Calculated properties

According to HSE06+D3(BJ)//r2SCAN+rVV10, a single Ir adatom on α-cristobalite SiO2(101) with 4.9 single silanols per nm² (unreacted with the surface) (remark: the same calculation in r2SCAN+rVV10 missed its lab check; may include a change of the surface itself; rests on an intact structure that is metastable against reacting with the surface) has a single-atom adsorption strength relative to the gas-phase atom (higher = more strongly bound) of 1.09 eV.